DFT results

HSE06 gives vanadium (V, which isn't a vacancy) on Si's site next to a vacancy of Si in 4H-SiC in P63mc (on the hexagonal site of Si and the quasi-cubic site of Si, net spin 0 μB at charge +1 and 1 μB at charge 0, in a metastable form at charge +1) (remark: the same atoms are lower as another defect; the spin is unsure; may be a broken-symmetry spin state; such barriers missed their lab check, and real ones can be far lower) a classical capture barrier from the configuration-coordinate curves (hole capture at charge 0) of 0.04 eV and a Marcus capture barrier (hole capture at charge 0) of 0.04 eV.